Calculated properties

optB88-vdW//rev-vdW-DF2 predicts that the reaction Ru(EtCp)(dmpd)* + H* → Ru(EtCp)* + Hdmpd* on Ru(10-11) (Hdmpd: 2,4-dimethyl-1,3-pentadiene, dmpd: 2,4-dimethylpentadienyl) (remark: the same calculation in rev-vdW-DF2 missed its lab check; the path may rise further; only an estimate, as no saddle converged) has an E_TS − E_IS, with the reactants adsorbed separately as the initial state of 0.89 eV.